Calculated properties

Within ωB97M-V//ωB97X-D3(BJ), Bi(SiH3)⁺ formation via neutral loss of SiH3 from Bi(SiH3)2⁺ in the gas phase (remark: not checked against measurements) is found to have a dissociation energy at 0 K of 2.11 eV.